According to r²SCAN+rVV10, a substrate-free HfO2 film 2 cation layers thick, cut parallel to the (111) plane of the cubic Fm-3m crystal (no adsorbates) (remark: not checked against measurements) has an average Bader charge per cation in cation layer 1 from each surface, both sides averaged of 2.68 e.

According to r²SCAN+rVV10, an unsupported 2-cation-layer Hf0.5Zr0.5O2 (111) slab cleaved from the monoclinic P21/c phase (plane-by-plane Hf/Zr ordering, uncovered surfaces) (remark: not checked against measurements) has an average Bader charge per cation in cation layer 1 from each surface, both sides averaged of 2.62 e.